Simulation summary

compound, case, theory, remark, ZPE-uncorrected reaction energy (electronic energies only) [eV], "free energy of reaction, ΔG_r, at 200 °C and a partial pressure of 1 bar for each gas [eV]", "free energy of reaction, ΔG_r, at 300 °C and a partial pressure of 1 bar for each gas [eV]", "free energy of reaction, ΔG_r, at 400 °C and a partial pressure of 1 bar for each gas [eV]"
reaction Ir(C2H4)2Cp(g) + AlI3(g) + 1/2 H2(g) → IrAl(s) + CpH(g) + 2 C2H4(g) + 3/2 I2(g), -, r2SCAN+rVV10//rev-vdW-DF2, "this method missed its lab check, putting depositions too far uphill", 1.00, -0.44, -0.73, -1.01
MoF6(g) + 7/2 SiH3N(CH3)2(g) → MoSi2(s) + 3/2 SiF4(g) + 7/2 HN(CH3)2(g) + 7/2 H2(g), -, optB88-vdW//rev-vdW-DF2, "this method missed its lab check, putting depositions too far uphill", -6.48, -8.39, -8.80, -9.22
reaction Rh(acac)(cod)(g) + 11 NH3(g) → Rh(s) + 11 HCN(g) + 2 CO(g) + 41/2 H2(g), "acac: acetylacetonate, cod: 1,5-cyclooctadiene", RPBE//rev-vdW-DF2, "this method missed its lab check, putting depositions too far uphill", 24.98, 6.01, 3.07, 0.09
the reaction MoCl5(g) + 5/3 NH3(g) → Mo(s) + 5/6 N2(g) + 5 HCl(g), -, optB88-vdW//rev-vdW-DF2, "this method missed its lab check, putting depositions too far uphill", 2.31, -0.11, -0.51, -0.92
reaction 3 Rh(C2H4)2Cp(g) + 4 SiH3CH3(g) → Rh3Si4(s) + 3 CpH(g) + 8 C2H4(g) + 13/2 H2(g), -, rev-vdW-DF2, "this method missed its lab check, putting depositions too far uphill", -0.98, -8.20, -9.56, -10.91
reaction Ru3(CO)12(g) → 3 Ru(s) + 6 C(s) + 6 CO2(g), -, r2SCAN+rVV10//rev-vdW-DF2, "this method missed its lab check, putting depositions too far uphill", -5.62, -7.99, -8.47, -8.94
reaction Rh(MeCp)(chd)(g) → Rh(s) + 33/4 C(s) + 15/4 CH4(g), "chd: 1,3-cyclohexadiene", rev-vdW-DF2, "this method missed its lab check, putting depositions too far uphill", -4.95, -6.70, -7.03, -7.34
reaction Ir(CH2CHCHCH2)Cp(g) + 15/2 chd(g) → Ir(s) + 17/2 C6H6(g) + 4 H2(g) + 3 CH4(g), "chd: 1,3-cyclohexadiene", r2SCAN+rVV10//rev-vdW-DF2, "this method missed its lab check, putting depositions too far uphill", -6.35, -11.21, -12.02, -12.85
reaction IrH(CO)4(g) → Ir(s) + 7/4 C(s) + 2 CO2(g) + 1/4 CH4(g), -, r2SCAN+rVV10//rev-vdW-DF2, "this method missed its lab check, putting depositions too far uphill", -2.81, -3.07, -3.14, -3.21
the reaction Ru(CH2CHCHCH2)(CO)3(g) + 4 (CH3)2NNH2(g) → Ru(s) + 4 CH3NCH2(g) + 4 HCN(g) + 3 CO(g) + 7 H2(g), -, rev-vdW-DF2, "this method missed its lab check, putting depositions too far uphill", 9.70, -1.37, -3.23, -5.10
the reaction Ta(CH3O)5(g) + 2/3 Si3H8(g) → TaSi2(s) + 5 CO(g) + 61/6 H2(g), -, r2SCAN+rVV10//rev-vdW-DF2, "this method missed its lab check, putting depositions too far uphill", 11.01, 1.04, -0.63, -2.30
reaction 3/4 TiSi2(s) + SiHCl3(g) → 5/2 Si(s) + 3/4 TiCl4(g) + 1/2 H2(g), -, RPBE//rev-vdW-DF2, "this method missed its lab check, putting depositions too far uphill", -0.19, -0.32, -0.34, -0.36
reaction 29/4 NiSi2(s) + NiCp(NO)(g) → 1/4 Si3N4(s) + 33/4 NiSi(s) + 1/2 SiO2(s) + 5 SiC(s) + 5/2 H2(g), -, r2SCAN+rVV10//rev-vdW-DF2, "this method missed its lab check, putting depositions too far uphill", -11.42, -11.98, -11.99, -12.01
reaction Ru(s) + Al(CH3)3(g) → RuAl(s) + 3/4 C(s) + 9/4 CH4(g), -, rev-vdW-DF2, "this method missed its lab check, putting depositions too far uphill", -2.53, -2.86, -2.93, -2.99
reaction [RuCl2(CO)3]2(g) + 26/3 SiH2I2(g) → Ru2Si3(s) + 13/3 SiI4(g) + 4/3 SiHCl3(g) + 6 CO(g) + 8 H2(g), -, rev-vdW-DF2, "this method missed its lab check, putting depositions too far uphill", -0.47, -6.47, -7.58, -8.70
TiF4(g) + 4 SiH2I2(g) → TiSi2(s) + 2 SiF2(g) + 4 H2(g) + 4 I2(g), -, optB88-vdW//rev-vdW-DF2, "this method missed its lab check, putting depositions too far uphill", 7.19, 4.24, 3.68, 3.12